DFT results

LaIn2Bi2 (Cmcm)
functional: r2SCAN+rVV10
ε_1 at 633 nm: -12
ε_2 at 633 nm: 27